DFT-PBEsol predicts that AlGaSc$_2$O$_6$ [Cm] (uniaxial strain ∥ [100]: -1.5%) (remark: doubtful) has a hole mass (harmonic mean over directions) of 3.572 m_e.
DFT-PBEsol predicts that Ag2KInF6 [Fm-3m] (remark: doubtful) has a hole mass (harmonic mean over directions) of 4.630 m_e.
DFT (r2SCAN) predicts that a sheet of WSe$_2$ (tungsten diselenide) (in-plane ε$_{xx}$ = ε$_{yy}$ = +0.5%) has a hole mass (harmonic mean over directions) of 0.411 m_e, an energy relative to the unstrained cell of 0.549 meV/atom and a mean in-plane stress, positive in tension of 0.769 N/m.
DFT (r2SCAN) gives Ge2ZrSiO6 [Pmm2] a hole mass (harmonic mean over directions) of 0.600 m_e.